Calculated properties

Formula  Symmetry  Case  Method  Remark  Formation energy with the Fermi level at midgap [eV]  Energetically most favorable charge state, Fermi level halfway between VBM and CBM [e]
2H-WSe2  -  hydrogen substitutional on selenium, each chemical potential set to the energy per atom of the pure element  r²SCAN+rVV10 with HSE06 band edges  not checked against measurements  2.79  0.00
ZrO2  P4_2/nmc  carbon substitutional on oxygen, each chemical potential set to the energy per atom of the pure element  rev-vdW-DF2 with HSE06 band edges  an unsure finite-size correction; not checked against measurements  5.64  6
GaAl7N8  Cm  chromium substitutional on aluminum, ordered alloy, Wyckoff 4b, NN: 4 N, d_avg = 1.89 Å, Δμi = 0 vs. pure elements  r²SCAN with HSE06 band edges  not checked against measurements  3.07  1
cubic SrTiO3  Pm-3m  arsenic interstitial defect, each chemical potential set to the energy per atom of the pure element  r²SCAN with HSE06 band edges  a lower state may be missing; not checked against measurements  3.28  3